Computed values

Crystal	Symmetry	System	Theory	Distance from Fe to each of its 2nd to 3rd closest N neighbors [Å]	k_stretch(Fe–N) for the 2nd–3rd closest N atoms to Fe [eV/Å²]	4th shortest Fe–N interatomic distance [Å]	k_stretch(Fe–N) for the 4th nearest N [eV/Å²]
BN	F-43m	interstitial Fe, charge -1, 1 unpaired electron	r²SCAN	1.87	17.3	1.95	13.3